DFT results

a 5-layer stack of BN in Ab Ca Ab Ca Ac stacking, sites lettered from the bottom, anions in capitals; r2SCAN+rVV10; a (constrained to the monolayer lattice constant a_ML) 2.498 Å
5-layer stack of WSe2 in AbA BcB CbC BcB AbA stacking, stacking written from the bottom layer up, anion sites capitalized; rev-vdW-DF2 (remark: not checked against measurements); a (constrained to the monolayer lattice constant a_ML) 3.299 Å; E_b per interface 22.79 meV Å⁻²; change in electrostatic potential from the bottom vacuum to the top vacuum 0.0 mV; 2D sheet polarization normal to the plane (positive toward the top) 0.000 pC/m
5-layer stack of WS2 in AbA BcB CbC AcA CaC stacking, stacking written from the bottom layer up, anion sites capitalized; r2SCAN+rVV10; a (constrained to the monolayer lattice constant a_ML) 3.173 Å
4-layer stack of InSe in AbbA BaaB AbbA BaaB stacking, stacking written from the bottom layer up, anion sites capitalized; optB86b-vdW (remark: not checked against measurements); a (constrained to the monolayer lattice constant a_ML) 4.022 Å; E_b per interface 18.50 meV Å⁻²; change in electrostatic potential from the bottom vacuum to the top vacuum 0.0 mV; 2D sheet polarization normal to the plane (positive toward the top) 0.000 pC/m
5-layer stack of MoS2 in AbA BcB CaC AcA CbC stacking, stacking written from the bottom layer up, anion sites capitalized; rev-vdW-DF2 (remark: not checked against measurements); a (constrained to the monolayer lattice constant a_ML) 3.163 Å; E_b per interface 22.69 meV Å⁻²; change in electrostatic potential from the bottom vacuum to the top vacuum -189.1 mV; 2D sheet polarization normal to the plane (positive toward the top) -1.674 pC/m
AbA/BaB/AbA-stacked 3-layer MoSe2, stacking written from the bottom layer up, anion sites capitalized; r2SCAN+rVV10; a (constrained to the monolayer lattice constant a_ML) 3.302 Å
a 4-layer stack of H-MoTe2 in AbA BcB CaC AbA stacking, sites lettered from the bottom, anions in capitals; optB86b-vdW (remark: not checked against measurements); a (constrained to the monolayer lattice constant a_ML) 3.518 Å; E_b per interface 24.89 meV Å⁻²; change in electrostatic potential from the bottom vacuum to the top vacuum -170.9 mV; 2D sheet polarization normal to the plane (positive toward the top) -1.513 pC/m
3-layer stack of GaS in AbbA CaaC AccA stacking, stacking written from the bottom layer up, anion sites capitalized; r2SCAN+rVV10; a (constrained to the monolayer lattice constant a_ML) 3.576 Å
3-layer stack of WSi2N4 in AbBcBbA BaAcAaB AbBcBbA stacking, stacking written from the bottom layer up, anion sites capitalized; r2SCAN+rVV10; a (constrained to the monolayer lattice constant a_ML) 2.895 Å
stack of MoS2, MoS2 and WS2 (bottom to top) in AbA BaB CbC stacking, stacking sequence read from the bottom up, capital letters denote anions, lattice-matched by strain; rev-vdW-DF2 (remark: not checked against measurements); lattice const. 3.166 Å; E_b per interface 22.69 meV Å⁻²; change in electrostatic potential from the bottom vacuum to the top vacuum 98.1 mV; 2D sheet polarization normal to the plane (positive toward the top) 0.869 pC/m
stack of α-In2Se3-type Ga2Se3 (fourfold side down), α-In2Se3-type Ga2Se3 (fourfold side down) and α-In2Se3-type Ga2Se3 (fourfold side up) (bottom to top) in AbBcA BaAcB AcBbA stacking, stacking written from the bottom layer up, anion sites capitalized; rev-vdW-DF2 (remark: not checked against measurements); a (constrained to the monolayer lattice constant a_ML) 3.808 Å
stack of α-In2Se3 (fourfold side up), α-In2Se3 (fourfold side down) and α-In2Se3 (fourfold side down) (bottom to top) in AcBbA BaAcB AbBcA stacking, stacking written from the bottom layer up, anion sites capitalized; r2SCAN+rVV10 (remark: not checked against measurements); a (constrained to the monolayer lattice constant a_ML) 4.028 Å; magnitude of the electrostatic potential step across a lone α-In2Se3 layer on this lattice 1.364 V
In2S3 monolayer in the α-In2Se3 structural family, under -2% biaxial strain, relaxed from a polar initial structure, fourfold-coordinated metal at the bottom and sixfold-coordinated metal on top; PBEsol (remark: not checked against measurements; another form is lower than the polar one); lattice const. 3.784 Å; thickness t between the top and bottom planes of atoms 6.46 Å; height of the middle anion above the metals' mean 0.378 Å; 2D sheet polarization normal to the plane (positive toward the top) -13.51 pC/m; electrostatic potential step ΔV (upper minus lower vacuum) -1.526 V; mean in-plane 2D stress (positive if tensile) -2.38 N/m
bilayer of α-In2Se3-type Ga2S3 (fourfold side down) on α-In2Se3-type Ga2S3 (fourfold side up) sliding from AcBbA BcCaB to AcBbA CaAbC stacking, stacking written from the bottom layer up, anion sites capitalized; r2SCAN+rVV10 (remark: not checked against measurements); a (constrained to the monolayer lattice constant a_ML) 3.593 Å; magnitude of the electrostatic potential step across a lone α-In2Se3-type Ga2S3 layer on this lattice 1.596 V; change in the electrostatic potential step (top vacuum minus bottom vacuum) 10.0 mV; switchable 2D polarization (half the absolute change in out-of-plane dipole moment per unit area) 0.044 pC/m; interlayer cohesive energy 15.94 meV Å⁻²; 2D elastic stiffness constant C11 of the monolayer 107.8 N/m
bilayer of WSSe (S-W-Se from the bottom) on WSSe (Se-W-S from the bottom) sliding from AbA BaB to AbA CbC stacking, stacking written from the bottom layer up, anion sites capitalized; optB86b-vdW (remark: not checked against measurements); a (constrained to the monolayer lattice constant a_ML) 3.232 Å
stack of MoSe2, MoSe2 and WSe2 (bottom to top) in AbA BaB CbC stacking, stacking sequence read from the bottom up, capital letters denote anions, lattice-matched by strain; LDA (remark: not checked against measurements); lattice const. 3.247 Å; change in electrostatic potential from the bottom vacuum to the top vacuum 112.4 mV; 2D sheet polarization normal to the plane (positive toward the top) 0.995 pC/m
parallel-stacked heterobilayer of SnS2 on HfS2 switched from AbC AbC to AbC BcA by interlayer sliding, stacking sequence read from the bottom up, capital letters denote anions, lattice-matched by strain; r2SCAN+rVV10 (remark: not checked against measurements); lattice const. 3.641 Å; HfS2 layer biaxial strain 0.38 %; SnS2 layer biaxial strain -0.39 %; change in the electrostatic potential step (top vacuum minus bottom vacuum) -27.2 mV; switchable 2D polarization (half the absolute change in out-of-plane dipole moment per unit area) 0.120 pC/m; interlayer binding energy (in AbC AbC stacking) 16.31 meV/Å²
an antiparallel bilayer of SnS2 sliding from AbC AcB to AbC BaC stacking, sites lettered from the bottom, anions in capitals; rev-vdW-DF2 (remark: not checked against measurements); a (constrained to the monolayer lattice constant a_ML) 3.676 Å; change in the electrostatic potential step (top vacuum minus bottom vacuum) -37.3 mV; switchable 2D polarization (half the absolute change in out-of-plane dipole moment per unit area) 0.165 pC/m; 2D elastic stiffness constant C11 of the monolayer 72.2 N/m; 2D elastic stiffness constant C12 of the monolayer 17.1 N/m
AP-stacked bilayer HfSe2 along the sliding path from AbC AcB to AbC BaC, -4% in-plane biaxial strain, sites labeled bottom to top, uppercase for anions and lowercase for cations; optB86b-vdW (remark: not checked against measurements); unit-cell parameter frozen at the single-layer value for the imposed strain 3.579 Å; 2D elastic stiffness constant C11 of the monolayer 87.5 N/m; 2D elastic stiffness constant C12 of the monolayer 23.7 N/m